First-principles data

gaseous Ru(CO)3, name: tricarbonylruthenium | ωB97M-V//ωB97X-D3(BJ) | ΔE_elec(triplet − singlet): 0.30 eV
gaseous IrCp(SMe2), name: (cyclopentadienyl)(dimethyl sulfide)iridium | r²SCAN-D4//ωB97X-D3(BJ) (remark: a ground state's spin is unsure) | ΔE_elec(triplet − singlet): 0.14 eV
gaseous Rh(CO)2⁺, singlet, cation of: dicarbonylrhodium | B2GP-PLYP-D3(BJ)//ωB97X-D3(BJ) (remark: a ground state's spin is unsure) | ΔE_elec(triplet − singlet): 0.08 eV
gaseous HfMe⁺, singlet, cation of: methylhafnium | PBE0-D3(BJ)//ωB97X-D3(BJ) | ΔE_elec(triplet − singlet): 0.17 eV